Calculated properties

With GGA-PBEsol, we obtain for Al2 As3 B2 Sb1 (No. 8) (remark: doubtful) a Debye temperature (elastic) of 312.5 K.